Calculated properties

DFT-PBEsol run on SiGeO4 in Cmmm (remark: without LO-TO splitting) finished: highest phonon wavenumber at q = 0 (without LO–TO splitting) = 856 cm⁻¹
DFT (LDA) run on rock salt VH in Fm-3m (remark: without LO-TO splitting) finished: highest phonon wavenumber at q = 0 (without LO–TO splitting) = 1069 cm⁻¹